K3NaSn2O6 (C2/m) by r2SCAN → bulk modulus 90 GPa
Ca2Al6O11 (C2/m) by r2SCAN → shear modulus 111 GPa, modulus of elasticity 275 GPa